When GaN (P63mc) is measured, the bulk modulus is 195 GPa (wurtzite). Within DFT-LDA, wurtzite GaN (P63mc) is found to have a bulk modulus of 199 GPa.

Within MACE-MPA-0 (machine-learned potential), TiHfZn2O6 (C2/m) is found to have a bulk modulus of 136 GPa.

cubic CsSrBr3 (Pm-3m) was studied in DFT (PBE), where its bulk modulus equals 17 GPa.

Within DFT-LDA, ordered Ge0.125Si0.875 (P-43m) is found to have a bulk modulus of 94 GPa.